Calculated properties

Q: What does HSE06 hybrid DFT give for a Ga dangling bond (backed by three N) near the interface of Si3N4 on the polar faces of GaN (0.6 Å into the GaN from interface 1, the Ga face, (0001), of GaN against Si3N4, total charge 0, reaction: Ga• + HF → Ga-F + H) (remark: one path at one site in one model; the released atom ends up bonded, not free; an end point may not be fully relaxed; the start is hardly a minimum; not checked against measurements)?
A: The energy of the initial state relative to the neutral dangling bond alone and HF in the gas is 0.87 eV.